formula	space group	system	theory	remark	result
TiZr2N2(0 0 1) surface	C2/m, monoclinic	slab thickness = 11.3 Å	DFT-PBEsol	-	density of states N(E) averaged over approximately E_F ± 0.2 eV 0.569 states/eV per atom
CoZrMg(1 1 0) surface	Cmcm, orthorhombic	slab thickness = 12.4 Å	r2SCAN+rVV10	-	density of states N(E) averaged over approximately E_F ± 0.2 eV 0.757 states/eV per atom
Rh3W(10-11) surface	P63/mmc, hexagonal	slab thickness = 6.4 Å	DFT-HSE06	-	density of states N(E) averaged over approximately E_F ± 0.2 eV 0.832 states/eV per atom
Mo4W2Nb3(10-10) surface	P-3m1, trigonal	slab thickness = 3.9 Å	r2SCAN+SOC	doubtful	density of states N(E) averaged over approximately E_F ± 0.2 eV 0.865 states/eV per atom
RhV7(1 0 0) surface	I4/mmm, tetragonal	slab thickness = 8.4 Å	r2SCAN+SOC	-	density of states N(E) averaged over approximately E_F ± 0.2 eV 1.032 states/eV per atom
Ga3Ni2Mn(1 1 0) surface	P4/mmm, tetragonal	slab thickness = 3.9 Å	DFT-HSE06	-	density of states N(E) averaged over approximately E_F ± 0.2 eV 0.391 states/eV per atom; electron spin polarization in an energy window around E_F -27.02 %; largest atomic spin magnetic moment 4.343 μ_B
Zn3AgRh2	P4/mmm, tetragonal	-	HISS	-	density of states N(E) averaged over approximately E_F ± 0.2 eV 0.174 states/eV per atom
TaZr2Se6	C2/m, monoclinic	isolated sheet, thickness of 2 layers	DFT (LDA)	-	density of states N(E) averaged over approximately E_F ± 0.2 eV 0.361 states/eV per atom
Zn2Ag3La(10-10) surface	P63/mmc, hexagonal	slab thickness = 11.8 Å	DFT-HSE06	-	density of states N(E) averaged over approximately E_F ± 0.2 eV 0.399 states/eV per atom
Ni6Fe(11-20) surface	R-3, rhombohedral	slab thickness = 9.8 Å	r2SCAN+rVV10	-	density of states N(E) averaged over approximately E_F ± 0.2 eV 0.997 states/eV per atom; electron spin polarization in an energy window around E_F -69.99 %; largest atomic spin magnetic moment 3.214 μ_B
FeMn3	P63/mmc, hexagonal	-	DFT-HSE06	-	density of states N(E) averaged over approximately E_F ± 0.2 eV 0.872 states/eV per atom
Ir (iridium)	-	film with its surfaces parallel to the (0001) planes, thickness of about 13 Å, with substitution of the outermost Ir by Pd	HISS+SOC	-	density of states N(E) averaged over approximately E_F ± 0.2 eV 0.881 states/eV per atom
Ta3In2Se6	R32	(10-11) surface, 5.0 Å film	DFT-r2SCAN	-	density of states N(E) averaged over approximately E_F ± 0.2 eV 0.261 states/eV per atom
W2C (ditungsten carbide)	-	film with its surfaces parallel to the (11-20) planes, roughly 10 angstroms thick	DFT-r2SCAN	-	density of states N(E) averaged over approximately E_F ± 0.2 eV 0.580 states/eV per atom
AlZrMg	P-62m, hexagonal	-	DFT-PBEsol	-	density of states N(E) averaged over approximately E_F ± 0.2 eV 0.536 states/eV per atom; modulus of rigidity (Hill average) 65.78 GPa; Young's modulus E in the Hill approximation 157.2 GPa; elastic stiffness c11 164.8 GPa; elastic stiffness c12 37.74 GPa; elastic stiffness c13 57.00 GPa
Zr2S(11-20) surface	P-3m1, trigonal	slab thickness = 3.5 Å	DFT-r2SCAN	-	density of states N(E) averaged over approximately E_F ± 0.2 eV 1.550 states/eV per atom
Ni5Pt2Fe3(1 1 0) surface	P4/mmm, tetragonal	slab thickness = 7.3 Å	DFT-PBEsol	-	density of states N(E) averaged over approximately E_F ± 0.2 eV 1.122 states/eV per atom; electron spin polarization in an energy window around E_F -56.29 %; largest atomic spin magnetic moment 3.035 μ_B
alpha′-InAg3(1 1 1) surface	Pm-3m, cubic	slab thickness = 9.6 Å	DFT-r2SCAN	doubtful: the k-mesh, or the interpolation on it, may be too coarse	density of states N(E) averaged over approximately E_F ± 0.2 eV 0.406 states/eV per atom
AlAu3Pd4(1 0 0) surface	I4/mmm, tetragonal	slab thickness = 8.2 Å	DFT-r2SCAN	doubtful	density of states N(E) averaged over approximately E_F ± 0.2 eV 0.240 states/eV per atom
L12 Pd3Mn(1 1 1) surface	-	slab thickness = 4.4 Å	DFT-r2SCAN	doubtful	density of states N(E) averaged over approximately E_F ± 0.2 eV 0.668 states/eV per atom; electron spin polarization in an energy window around E_F -36.15 %
Fe5Pt	R-3m	-	DFT-PBEsol	not the ground state	density of states N(E) averaged over approximately E_F ± 0.2 eV 1.079 states/eV per atom; electron spin polarization in an energy window around E_F -19.66 %; elastic stiffness c11 131.6 GPa; elastic stiffness c12 135.7 GPa; elastic stiffness c13 137.2 GPa; elastic stiffness c33 200.8 GPa
Al4Pt2Co(0001) surface	R-3m, rhombohedral	slab thickness = 20.3 Å	DFT-r2SCAN	doubtful: the average over energy may be far from the value at the Fermi level itself, and can even change the other way	density of states N(E) averaged over approximately E_F ± 0.2 eV 0.152 states/eV per atom
HgSbAs	R3m, rhombohedral	-	DFT-PBEsol	-	density of states N(E) averaged over approximately E_F ± 0.2 eV 0.294 states/eV per atom; ⟨v_F⟩ 7.913 10⁵ m/s; modulus of rigidity (Hill average) 13.34 GPa; Young's modulus E in the Hill approximation 34.60 GPa; elastic stiffness c11 58.65 GPa; elastic stiffness c12 27.29 GPa
ScCa2O3(0 0 1) surface	Immm, orthorhombic	slab thickness = 14.8 Å	DFT-PBEsol	-	density of states N(E) averaged over approximately E_F ± 0.2 eV 0.293 states/eV per atom